Y₃RhAl₃Sn₂ (P-62m) by DFT (r2SCAN) → ε_2^inter(0.5 eV) 16, ε_2^inter(0.75 eV) 12, ε_2^inter(1 eV) 17, ε_2^inter(1.25 eV) 17, ε_2^inter(1.5 eV) 22, ε_2^inter(2 eV) 19
LaScZn (P4/nmm) by DFT (r2SCAN) → ε_2^inter(3 eV) 9.6, ε_2^inter(5 eV) 4.8
SrIr₂Ga₂B (P4/mmm) by DFT (r2SCAN) → ε_2^inter(0.5 eV) 13, ε_2^inter(0.75 eV) 11, ε_2^inter(1 eV) 13, ε_2^inter(1.25 eV) 23, ε_2^inter(1.5 eV) 13, ε_2^inter(2 eV) 16
Ba₂Au₆GaBi (C2/m) by DFT (r2SCAN) → ε_2^inter(0.5 eV) 72, ε_2^inter(0.75 eV) 50, ε_2^inter(1 eV) 33, ε_2^inter(1.25 eV) 28, ε_2^inter(1.5 eV) 24, ε_2^inter(2 eV) 14